Crystal; Space group; Case; Theory; Remark; Isotropic hyperfine parameter a for ¹⁹⁷Au [MHz]; Gold-197 anisotropic hf parameter b (A∥ = a + 2b) [MHz]
beta-Si3N4; -; Au interstitial defect, charge 0, spin 1/2, about C3h symmetry, nucleus: Au with 9 N at 2.54 to 2.88 Å and 3 Si at 2.70 Å, part of the defect and with the most spin; HSE06; transition-metal guests' couplings missed their lab check; 2562; 0.97
diamond cubic Si; Fd-3m; Au on Si's site next to B on Si's site, charge +1, spin 1/2, about C3v symmetry, nucleus: Au with 1 B at 2.23 Å and 3 Si at 2.51 Å, part of the defect, 2.23 Å from the atom with the most spin; DD-PBE0 on HSE06 geometries; "transition-metal guests' couplings missed their lab check; sensitive to the k-mesh"; 83.6; 14.9
alpha-quartz SiO2; -; Si-site Au, charge +1, spin 1, about C1 symmetry, nucleus: Au with 4 O at 1.87 to 1.89 Å, part of the defect and with the most spin; HSE06; "transition-metal guests' couplings missed their lab check; the orbital term is left out, and may be large"; -68.9; 2.99
wurtzite ZnO; -; Zn-site Au, charge 0, spin 1/2, about Cs symmetry, nucleus: Au with 3 O at 2.04 to 2.25 Å, part of the defect and with the most spin; DD-PBE0 on HSE06 geometries; "transition-metal guests' couplings missed their lab check; the orbital term is left out, and may be large"; 165; -18.4